{"compound": "Heusler YAu2In", "system": "(110)-oriented surface, 4.9 Å film", "method": "r2SCAN meta-GGA", "remark": "doubtful", "electronic density of states near the Fermi level (within about 0.2 eV) [states/eV per atom]": 0.648}
{"compound": "YTe2", "system": "(100) film, about 11 Å thick, with Se for the outermost Te", "method": "HSE06 hybrid DFT", "remark": "doubtful", "electronic density of states near the Fermi level (within about 0.2 eV) [states/eV per atom]": 0.287}
{"compound": "Sc5Pt4Ga", "space_group": "P4/mmm", "system": "(110)-oriented surface, 9.3 Å film", "method": "vdW-DF-C09", "electronic density of states near the Fermi level (within about 0.2 eV) [states/eV per atom]": 0.496}
{"compound": "LuRhSn", "space_group": "P-62m", "system": "(10-10)-oriented surface, 6.5 Å film", "method": "HSE06 hybrid DFT", "electronic density of states near the Fermi level (within about 0.2 eV) [states/eV per atom]": 0.589}
{"compound": "Sr2PtIn6", "space_group": "P-3m1", "system": "(10-10)-oriented surface, 11.2 Å film", "method": "rev-vdW-DF2", "remark": "doubtful", "electronic density of states near the Fermi level (within about 0.2 eV) [states/eV per atom]": 0.460}
{"compound": "YAl", "space_group": "Cmcm", "method": "HSE06 hybrid DFT", "electronic density of states near the Fermi level (within about 0.2 eV) [states/eV per atom]": 0.895, "average electron speed at the Fermi level [10⁵ m/s]": 3.388}
{"compound": "GdAu2Si2", "space_group": "I4/mmm", "system": "(100)-oriented surface, 4.2 Å film", "method": "r2SCAN meta-GGA", "electronic density of states near the Fermi level (within about 0.2 eV) [states/eV per atom]": 0.304, "spin polarization near the Fermi level [%]": 6.57, "largest on-site spin moment [Bohr magnetons]": 7.136}
{"compound": "Ti3Te2", "space_group": "I4/mmm", "system": "two-dimensional (2D) nanosheet, 1 layer", "method": "rVV10", "electronic density of states near the Fermi level (within about 0.2 eV) [states/eV per atom]": 1.015}
{"compound": "Mn4FePtNi4", "space_group": "P4/m", "system": "(110)-oriented surface, 18.8 Å film", "method": "HSE06 hybrid DFT", "electronic density of states near the Fermi level (within about 0.2 eV) [states/eV per atom]": 0.191, "spin polarization near the Fermi level [%]": 11.82, "largest on-site spin moment [Bohr magnetons]": 4.272}
{"compound": "MgRhPdZn", "space_group": "F-43m", "method": "HSE06 hybrid DFT", "electronic density of states near the Fermi level (within about 0.2 eV) [states/eV per atom]": 0.193, "average electron speed at the Fermi level [10⁵ m/s]": 9.425}
{"compound": "Ta2Mo", "space_group": "P4/nmm", "method": "DFT (PBEsol)", "electronic density of states near the Fermi level (within about 0.2 eV) [states/eV per atom]": 0.890, "arithmetic mean of the Voigt and Reuss shear moduli [GPa]": 77.92, "E_VRH [GPa]": 209.9, "C11 [GPa]": 346.3, "C12 [GPa]": 174.0, "C13 [GPa]": 176.1}
{"compound": "SrIn8", "space_group": "I4/mmm", "system": "(100) surface, 19.6 Å film", "method": "DFT (PBEsol)", "remark": "doubtful: the cells may differ in a second way, such as a distortion that only some of them made, so their differences needn't come from the stated change", "electronic density of states near the Fermi level (within about 0.2 eV) [states/eV per atom]": 0.513}
{"compound": "FePdSb4", "space_group": "P21/c", "system": "(010)-oriented surface, 9.5 Å film", "method": "HISS", "remark": "doubtful: the cells may differ in a second way, such as a distortion that only some of them made, so their differences needn't come from the stated change", "electronic density of states near the Fermi level (within about 0.2 eV) [states/eV per atom]": 0.303}
{"compound": "manganese(II) nitride", "system": "(101) surface slab, about 11 Å thick, with Co for the outermost Mn", "method": "vdW-DF-C09", "electronic density of states near the Fermi level (within about 0.2 eV) [states/eV per atom]": 0.921, "spin polarization near the Fermi level [%]": 17.11, "largest on-site spin moment [Bohr magnetons]": 2.266}
{"compound": "VMo", "space_group": "Pm-3m", "system": "(110)-oriented surface, 10.7 Å film", "method": "HISS+SOC", "electronic density of states near the Fermi level (within about 0.2 eV) [states/eV per atom]": 0.588}
{"compound": "LaPdAuSn2", "space_group": "P4/nmm", "system": "(100)-oriented surface, 4.6 Å film", "method": "HSE12", "electronic density of states near the Fermi level (within about 0.2 eV) [states/eV per atom]": 0.470}